Calculated properties

* clean anatase-TiO2(101) slab, surface Ti atom (bonded to 5 O, and to O of the adsorbate; 0.7 Å below the adsorbate-free surface's top heavy atom; one of 3 alike) beside the adsorbed product of the step Ti(OiPr)4 → Ti(OiPr)3* + OiPr*, coverage 0.86 per nm²: r2SCAN+rVV10 (remark: the product may have lower forms) shortest Ti–O bond length 1.83 Å, distance from Ti to its farthest bonded O neighbor 2.08 Å, surface–adsorbate Ti–O bond length 2.16 Å